First-principles data

At the r²SCAN+rVV10 level, the reaction Si-H* + SiH2(NEt2)2 → Si-SiH2(NEt2)* + HNEt2 (ligand exchange on a hydrogen-ended surface) on (111) face of silicon with one hydrogen atom chemisorbed on every outermost atom (simulation cell of area 1.15 nm²) shows a length of the new Si-Si bond in the product of 2.36 Å.